Computed values

| compound | space group | system | experimental value | theory | remark | result |
|---|---|---|---|---|---|---|
| BaSrSn2Se4 | P2/m | - | - | TASK | doubtful | direction-averaged hole mass m$_{h}$ (harmonic mean) 0.366 m_0 |
| Cu2ZnSiS2Se2 | Fmm2 | at 8 GPa | - | LDA | - | direction-averaged hole mass m$_{h}$ (harmonic mean) 0.404 m_0 |
| 6H-SiC | P63mc | - | hole mass = 1 m_e (6H, p-type, Hall measurements) | GLLB-SC | doubtful: the result may have an error that comes from the set-up or the analysis | direction-averaged hole mass m$_{h}$ (harmonic mean) 0.632 m_0 |
| orthorhombic Cd$_{2}$SbPO$_{6}$ | Cmcm, orthorhombic | in the Mg$_{2}$SbPO$_{6}$ lattice | - | r2SCAN | doubtful | direction-averaged hole mass m$_{h}$ (harmonic mean) 1.675 m_0 |
| rhombohedral CuGaSi$_{2}$O$_{6}$ | R3, rhombohedral | pressurized to 5 GPa | - | GLLB-SC | doubtful | direction-averaged hole mass m$_{h}$ (harmonic mean) 4.375 m_0 |
| tetragonal BAl$_{4}$P$_{4}$As | I$\bar{4}$, tetragonal | - | - | r2SCAN | - | direction-averaged hole mass m$_{h}$ (harmonic mean) 0.331 m_0; isotropic shear modulus μ (Hill approximation) 61.56 GPa; aggregate Young's modulus Y (VRH) 152.8 GPa; elastic stiffness constant C$_{11}$ 166.9 GPa; elastic stiffness constant C$_{12}$ 56.84 GPa |
| C8H6F4 | P-1 | - | - | r2SCAN+D4 | doubtful | direction-averaged hole mass m$_{h}$ (harmonic mean) 5.530 m_0 |
| monoclinic SnSi$_{5}$N$_{8}$ | Pm, monoclinic | - | - | LAK | - | direction-averaged hole mass m$_{h}$ (harmonic mean) 1.229 m_0; median optical excitation energy 10.55 eV |
| monoclinic SbS$_{2}$ | C2/m, monoclinic | -3% (001) biaxial strain | - | LDA | - | direction-averaged hole mass m$_{h}$ (harmonic mean) 0.398 m_0 |
| orthorhombic Al$_{2}$SiO$_{5}$ | Cmcm, orthorhombic | in the Al$_{2}$TiO$_{5}$ lattice | - | LDA | - | direction-averaged hole mass m$_{h}$ (harmonic mean) 1.964 m_0 |
| hexagonal RbPbBi | P6$_{3}$mc, hexagonal | - | - | rSCAN | - | direction-averaged hole mass m$_{h}$ (harmonic mean) 0.251 m_0 |
| monoclinic Li$_{2}$Al$_{2}$GeO$_{6}$ | C2/m, monoclinic | - | - | PBEsol | - | direction-averaged hole mass m$_{h}$ (harmonic mean) 2.027 m_0 |
| Ti2SnHfS8 | P3m1 | - | - | rev-vdW-DF2 | doubtful: the gap is so narrow that the bands may be inverted | direction-averaged hole mass m$_{h}$ (harmonic mean) 0.801 m_0 |
| urea phase IV (CH$_{4}$N$_{2}$O) | - | - | - | vdW-DF-cx | - | direction-averaged hole mass m$_{h}$ (harmonic mean) 2.946 m_0 |
| rhombohedral RbCoS$_{2}$ | R$\bar{3}$m, rhombohedral | - | - | TASK | - | direction-averaged hole mass m$_{h}$ (harmonic mean) 1.817 m_0 |
| C18H8N4O2 | C2/m | +1% uniaxial strain along [100] | - | r2SCAN+D3(BJ)-ATM | doubtful | direction-averaged hole mass m$_{h}$ (harmonic mean) 1.959 m_0 |
| orthorhombic V$_{2}$O$_{5}$ | Pbam, orthorhombic | - | - | r2SCAN | doubtful | direction-averaged hole mass m$_{h}$ (harmonic mean) 2.315 m_0 |
| hexagonal NaNbSe$_{2}$ | P$\bar{6}$m2, hexagonal | - | - | LAK | - | direction-averaged hole mass m$_{h}$ (harmonic mean) 0.763 m_0 |
| PbBi2Te2Se2 | P2/m | +3% uniaxial strain along [100], other dimensions held | - | rev-vdW-DF2 | doubtful | direction-averaged hole mass m$_{h}$ (harmonic mean) 0.187 m_0 |
| monoclinic C$_{6}$H$_{3}$F$_{3}$ | C2/c, monoclinic | pressurized to 6 GPa | - | r2SCAN+D4 | doubtful | direction-averaged hole mass m$_{h}$ (harmonic mean) 3.403 m_0 |
| orthorhombic BaLaAuTe$_{3}$ | Cmcm, orthorhombic | - | - | r2SCAN | - | direction-averaged hole mass m$_{h}$ (harmonic mean) 0.327 m_0 |
| Mg4SnSiO8 | P3m1 | +2% uniaxial strain along [1-100] | - | r2SCAN | - | direction-averaged hole mass m$_{h}$ (harmonic mean) 3.621 m_0; strain energy per atom 0.575 meV atom⁻¹; tension-positive uniaxial stress 0.903 GPa |
| monoclinic Cd$_{3}$Zn$_{2}$Se$_{3}$Te$_{2}$ | Cm, monoclinic | -2.25% uniaxial deformation along [100] | - | PBEsol | - | direction-averaged hole mass m$_{h}$ (harmonic mean) 0.400 m_0; strain energy per atom 2.747 meV atom⁻¹; tension-positive uniaxial stress -1.355 GPa |
| KCN | R3m | at 10 GPa | - | LDA | - | direction-averaged hole mass m$_{h}$ (harmonic mean) 2.625 m_0 |